Calculated properties

According to DFT (r2SCAN), NaSrNbVO6 (I4122, No. 98) has a ρ of 4.93 g/cm3, a cohesive energy (E_coh) of 5.96 eV atom⁻¹ and a density of states at the Fermi level of 0.099 per eV per atom. According to DFT (r2SCAN), CrVO4-type GaPO4 has a ρ of 4.43 g/cm3, an energy relative to competing phases of 29 meV atom⁻¹ and a cohesive energy (E_coh) of 5.21 eV atom⁻¹. Experiment gives GaPO4 (P3121) a density of 3570 kg/m³, or 3.57 g/cm³.